vdW-DF-C09 predicts that MoWSe2Te2 (space group No. 8) has a calculated energy band gap of 0.8 eV.
r²SCAN predicts that GeSnO4 (space group No. 65) has a unit-cell parameter a of 6.428 Å, a lattice parameter b of 6.544 Å and a cell length c of 3.043 Å.